Simulation summary

Crystal, Space group, Case, Functional, Result
Mo4Ru2NiAl9, P4mm, on the lattice of Ti4Ru2NiAl9, r2SCAN, calculated band gap 0.00 eV
AgHg2InSe2S2, P1, -, r2SCAN, formation energy -0.38 eV/atom
HfPt2S2Se4, P3m1, -0.8% (0001) biaxial strain, sX-LDA, calculated smallest direct gap 1.204 eV
Cs2NaAlI6, P-3m1, -, r2SCAN, mean electron effective mass 0.54 m_e